Calculated properties

Compound, Symmetry, Method, Result
TbPtSi, Pnma, DFT (r2SCAN), mean Bader charge (Tb) 1.65 e; mean Bader charge (Pt) -1.69 e; mean Bader charge (Si) 0.04 e
Y2Cu4Zn3Al intermetallic, No. 115, DFT (r2SCAN), mean Bader charge (Y) 1.74 e; mean Bader charge (Cu) -0.87 e; mean Bader charge (Zn) -0.37 e; mean Bader charge (Al) 1.13 e